DFT results

The band of the bend of SiH bonded to Ge and two Si (2 modes per cell) at the reacting site before the step SiH2Cl* → SiH* + HCl(g) (at two bonded surface atoms (Ge-SiH2Cl and Ge-H)) on Si(110) covered with hydrogen except at the reacting site (cell covering 1.3 square nanometres) was studied in r2SCAN+rVV10 (remark: not checked against measurements; this method's intensities are noisy on Si and Ge, and weak ones by twofold or more), where its IR intensity per cell with the field normal to the surface equals 1.5 km/mol.